Computed values

According to mBJ, ordered In$_{0.2}$Al$_{0.8}$P$_{0.5}$Sb$_{0.5}$ [Cm, no. 8] ([010] axis strained uniaxially by +4.5%) has a CBM effective mass of 0.50 m0.